Ga5P3Sb2 (Imm2, no. 44), tin-for-phosphorus substitution (Sn_P) (site 1 of 2), on 1 of 9 sublattice sites; HSE06; calculated max. energy gap near E_F 0.811 eV; calculated ε(lowest unoccupied) − ε(highest occupied) 0.000 eV
AuO2Sr (C2/m, no. 12), nitrogen-for-oxygen substitution (N_O) (4-fold site), on 1 of 12 sublattice sites; HSE06; calculated max. energy gap near E_F 2.228 eV; calculated ε(lowest unoccupied) − ε(highest occupied) 2.228 eV; total spin moment m_s of the cell 1 μ_B; maximum site-projected spin moment 0.637 μ_B
Al3In3P4Sb2 (P1, no. 1), neutral indium monovacancy (V_In) (next to 3 P and 1 Sb), 48-atom simulation cell; HSE06; calculated max. energy gap near E_F 1.108 eV; calculated ε(lowest unoccupied) − ε(highest occupied) 0.000 eV
Ge5N8Si (Pm, no. 6), neutral silicon on the germanium site (Si_Ge) (site 2 of 5), 28-atom simulation cell; GW (G₀W₀@PBEsol); calculated max. energy gap near E_F 4.189 eV; calculated ε(lowest unoccupied) − ε(highest occupied) 4.189 eV
SbScTe4Tl2 (P2/m, no. 10); mBEEF; calculated max. energy gap near E_F 0.434 eV; calculated ε(lowest unoccupied) − ε(highest occupied) 0.434 eV
ClF4K5 (R-3m, no. 166), strontium-for-potassium substitution (Sr_K) (site 2 of 3), on 1 of 15 sublattice sites; r2SCAN; calculated max. energy gap near E_F 5.405 eV; calculated ε(lowest unoccupied) − ε(highest occupied) 0.000 eV
Al2Se2Te (I4_1md, no. 109), chlorine-for-selenium substitution (Cl_Se), on 1 of 16 sublattice sites; HSE06; calculated max. energy gap near E_F 2.378 eV; calculated ε(lowest unoccupied) − ε(highest occupied) 0.000 eV
Ag3C6K2N6Na (P-31m, no. 162); PBEsol; calculated max. energy gap near E_F 2.322 eV; calculated ε(lowest unoccupied) − ε(highest occupied) 2.322 eV
MgO6Zn5 (C2/m, no. 12), neutral oxygen monovacancy (V_O) (next to 6 Zn), 36-atom simulation cell; HSE06; calculated max. energy gap near E_F 2.303 eV; calculated ε(lowest unoccupied) − ε(highest occupied) 2.303 eV
F7In3Se, oxygen-for-fluorine substitution (O_F) (site 1 of 3) in a sheet, on 1 of 21 sublattice sites; HSE06; calculated max. energy gap near E_F 3.713 eV; calculated ε(lowest unoccupied) − ε(highest occupied) 0.127 eV; total spin moment m_s of the cell 1 μ_B; maximum site-projected spin moment 0.278 μ_B
orthorhombic SZO (Pnma, no. 62); HSE06; calculated max. energy gap near E_F 5.310 eV; calculated ε(lowest unoccupied) − ε(highest occupied) 5.310 eV
NaCrSe2 (P-3m1); r2SCAN+rVV10; calculated max. energy gap near E_F 1.060 eV; calculated ε(lowest unoccupied) − ε(highest occupied) 1.060 eV
IrNaS2 (P-3m1, no. 164), neutral sodium monovacancy (V_Na), 36-atom simulation cell; r2SCAN+D3(BJ)+SOC; calculated max. energy gap near E_F 1.501 eV; calculated ε(lowest unoccupied) − ε(highest occupied) 0.000 eV
spinel ZnGa2O4, B incorporated on the Zn sublattice, 1 out of 8; HSE06; calculated max. energy gap near E_F 4.123 eV; calculated ε(lowest unoccupied) − ε(highest occupied) 0.000 eV
wolframite-type indium niobate, arsenic-for-niobium substitution (As_Nb), on 1 of 4 sublattice sites; r2SCAN+D3(BJ)-ATM; calculated max. energy gap near E_F 3.419 eV; calculated ε(lowest unoccupied) − ε(highest occupied) 3.419 eV
CuF6Sr2 (Cmce, no. 64); DD-r2SCANH (remark: doubtful); calculated max. energy gap near E_F 10.35 eV
F6FeFr2K (Fm-3m, no. 225), silver-for-potassium substitution (Ag_K), on 1 of 4 sublattice sites; HSE06; calculated max. energy gap near E_F 4.095 eV; calculated ε(lowest unoccupied) − ε(highest occupied) 4.095 eV; total spin moment m_s of the cell 20 μ_B; maximum site-projected spin moment 4.347 μ_B
GaIn4P2Sb3 (P1, no. 1), aluminum-for-indium substitution (Al_In) (site 1 of 4), on 1 of 16 sublattice sites; HSE06; calculated max. energy gap near E_F 0.339 eV; calculated ε(lowest unoccupied) − ε(highest occupied) 0.339 eV
Cu2HgSiSe4 (Pmn21), Fe substituting for Cu, 1 in 8; HSE06; calculated max. energy gap near E_F 0.454 eV; calculated ε(lowest unoccupied) − ε(highest occupied) 0.289 eV; total spin moment m_s of the cell 3 μ_B; maximum site-projected spin moment 2.847 μ_B
Ba2MgUO6 (Fm-3m), K substituting for Ba, 1 in 8; AK13; calculated max. energy gap near E_F 2.143 eV; calculated ε(lowest unoccupied) − ε(highest occupied) 0.000 eV
sodium tellurite (P2_1/c, no. 14), phosphorus-for-oxygen substitution (P_O) (site 3 of 3), on 1 of 24 sublattice sites; r2SCAN; calculated max. energy gap near E_F 2.075 eV; calculated ε(lowest unoccupied) − ε(highest occupied) 0.926 eV
GaIn3Se4 (Cm, no. 8); r2SCAN+rVV10; calculated max. energy gap near E_F 0.897 eV; calculated ε(lowest unoccupied) − ε(highest occupied) 0.897 eV
As2Cl2Hg3 (P-1, no. 2), sulfur-for-arsenic substitution (S_As), on 1 of 10 sublattice sites; HSE06+D3(BJ) (remark: doubtful); calculated max. energy gap near E_F 0.393 eV
TlInTiF6 (Cm), Cl substituting for F (site 3 of 4), 1 in 24; HSE06; calculated max. energy gap near E_F 3.646 eV; calculated ε(lowest unoccupied) − ε(highest occupied) 3.646 eV